Calculated properties

BeZn2SeTe2 in #156, (11-20) facet, 4.1 Å film
functional: hybrid DFT (HSE06)
ionization potential (IP): 6.23 eV

La-Pt-Pd-In compound LaPtPdIn in #160
functional: r²SCAN+SOC
density of states within about 0.2 eV of the Fermi energy: 0.498 states/eV per atom
mean Fermi velocity ⟨v_F⟩: 5.581 10⁵ m/s

Sc-Zr-Pt-Pd compound ScZrPtPd in #216, (1 1 0) facet, 7.0 Å film
functional: DFT-PBEsol
surface energy: 1.39 J/m²

413 MAX phase Ti4AlN3, Cu_Ti defect (6-fold site), 4.17% Cu
functional: DFT-PBEsol
computed ε(lowest unoccupied) − ε(highest occupied): 0.000 eV

Sr2MnSi2O7 in P-421m
functional: PBEsol+DMFT
largest screened d-shell local moment in the paramagnetic phase: 4.836 Bohr magnetons
largest instantaneous d-electron local moment: 4.853 Bohr magnetons

strontium rhodium boride SrRh2B2 in #70, C_B defect, 1 in 12
functional: DFT-PBEsol
substitution energy: 1.35 eV

MgAl2B6 in P6/mmm, (10-10) surface, 18.2 Å film
functional: MS-B86bl
density of states within about 0.2 eV of the Fermi energy: 0.135 states/eV per atom

TaNbInC in P-6m2, neutral Ta-on-In antisite (next to 6 In and 6 Ta), 32-atom cell
functional: DFT (r2SCAN)
density of states within about 0.4 eV of the Fermi energy: 0.372 states/eV per atom

yttrium platinum sulfide Y5PtS4 in #139, (1 0 0) facet, 7.8 Å film
functional: HSEsol
computed electronic band gap: 0.00 eV

Cu-In compound Cu5In in #65, Zn_Cu defect (site 1 of 3), 1 in 30
functional: DFT-PBEsol
density of states within about 0.4 eV of the Fermi energy: 0.309 states/eV per atom

La-Y-Au compound LaY4Au5 in #123, (1 1 0) facet, 10.0 Å film
functional: HISS
E_vac − E_F: 3.27 eV

hafnium zirconium titanium oxide HfZr2TiO8 in #44
functional: DFT-PBEsol
Zr–neighbour distance averaged over the 6 closest atoms: 2.092 Å

Rh-In-Sn compound Rh2In2Sn in #127
functional: DFT (r2SCAN)
cell volume per atom: 18.7 Å3/atom

Nb-Ni compound Nb3Ni2 in #139, (1 1 0) facet, 6.8 Å film
functional: hybrid DFT (HSE06)
E_vac − E_F: 4.41 eV

Mo2N3 in Cm, (010) surface, 17.1 Å film
functional: DFT-PBEsol
remark: doubtful
E_vac − E_F: 4.16 eV

CsI2Br in Pnma
functional: DFT (r2SCAN)
E_form: -1.23 eV atom⁻¹

Cs2Hg3Ge2S8 in P-1
functional: DFT (r2SCAN)
cell volume per atom: 29.2 Å3/atom

Ag in Fm-3m, In substituting for Ag, 1 in 27
functional: DFT (r2SCAN)
remark: doubtful
density of states within about 0.4 eV of the Fermi energy: 0.307 states/eV per atom

Ag-Al compound AgAl in #227, (0 0 1) facet, 4.0 Å film
functional: hybrid DFT (HSE06)
remark: doubtful: the k-mesh, or the interpolation on it, may be too coarse
density of states within about 0.2 eV of the Fermi energy: 0.327 states/eV per atom

Co-Pd-Ni compound Co4PdNi in #187, (11-20) facet, 7.6 Å film
functional: hybrid DFT (HSE06)
computed electronic band gap: 0.00 eV

Ta-Rh compound Ta7Rh6 in #166, (10-11) facet, 8.8 Å film
functional: MVS
E_vac − E_F: 4.23 eV

yttrium silver selenide YAgSe2 in #164
functional: DFT (r2SCAN)
m_e*: 0.63 m_0

HfPd2Au6 in C2/m, (001) surface, 12.3 Å film
functional: DFT (r2SCAN)
mean nearest-neighbour distance: 2.820 Å
film thickness t from the outermost nuclear positions: 10.32 Å
min. internuclear distance: 2.763 Å

tantalum niobium nitride Ta2NbN3 in #194, B_i[0] defect, 48-atom cell, from the pure elements
functional: DFT-PBEsol
defect formation energy: 2.97 eV

LaIrAl in P-62m, (10-10) surface, 6.1 Å film
functional: DFT (r2SCAN)
mean nearest-neighbour distance: 2.724 Å
film thickness t from the outermost nuclear positions: 5.017 Å
min. internuclear distance: 2.563 Å

CdZn2Se2Te in P3m1
functional: PET-OMAD-S+D3(BJ) (machine-learned potential)
lowest optical-branch frequency at the BZ center (negative for an imaginary mode): 30.86 1/cm

Sc3CAs in #63, Va_C[0] defect, 30-atom cell
functional: r²SCAN+SOC
density of states within about 0.4 eV of the Fermi energy: 0.704 states/eV per atom

MgZn3SeTe3 in #8, Mg_i[0] defect, 32-atom cell
functional: HSEsol
computed widest band gap in the vicinity of the Fermi level: 1.021 eV
computed ε(lowest unoccupied) − ε(highest occupied): 1.021 eV

Mn3Fe4Co2Ni in Pmmm, (110) surface, 8.0 Å film
functional: DFT-PBEsol
remark: doubtful
density of states within about 0.2 eV of the Fermi energy: 1.370 states/eV per atom
spin polarization near the Fermi level: -10.19 %
highest spin moment of any atom: 2.628 Bohr magnetons

BaMnAs2O8 in #12, (1 0 0) facet, 12.1 Å film
functional: HISS
remark: not the ground state
electron affinity χ: 5.32 eV

Pt-Ni-Cu-Al compound Pt2NiCuAl6 in #156, Va_Al[0] defect (next to 3 Cu and 3 Pt), 30-atom cell
functional: DFT-PBEsol
density of states within about 0.4 eV of the Fermi energy: 0.245 states/eV per atom

hafnium platinum silicide HfPtSi in #62, Fe_Si defect, 1 in 8
functional: AM05
remark: doubtful: the moment doesn't fit the electron count, so bands are partly filled on this k-mesh
M_tot per cell: 1.809 Bohr magnetons
highest spin moment of any atom: 1.803 Bohr magnetons